Simulation summary

r²SCAN predicts that triclinic ReW₃FeCo₃Cs₈N₁₄ (P1) has a formation energy per atom of -0.41 eV atom⁻¹.
r2SCAN+rVV10 gives Tl2O (P63/mmc) an exfoliation energy normalised by in-plane area of 23.2 meV/Å² and an exfoliation energy without dispersion correction of 7.6 meV/Å².
r²SCAN predicts that monoclinic CoCa₃NaO₆ (C2/c) has a compression modulus of 98 GPa.
DD-r2SCANH predicts that LiAlP2S6 (C2) has a theoretical energy band gap of 4.24 eV.